Computed values

Within RPBE ΔSCF on r²SCAN+rVV10 geometries, a surface Ru atom (bonded to H and 9 Ru; 1.3 Å below the adsorbate-free surface's top heavy atom) beside the adsorbed product of the step Ti(NMe2)4 → Ti(NMe2)3* + NMe2* on O-precovered Ru(0001) (0.25 ML, hcp sites, 2×2) (adsorbate coverage of 0.99 per nm²) (remark: its lab check passed, but had no case like this; the product may have lower forms) is found to have a binding energy of the Ru 3d5/2 photoemission line (zero at the Fermi level, calibrated using one measured line) of 279.64 eV and a Ru 3d5/2 relative binding energy (substrate line set to zero) of -0.35 eV.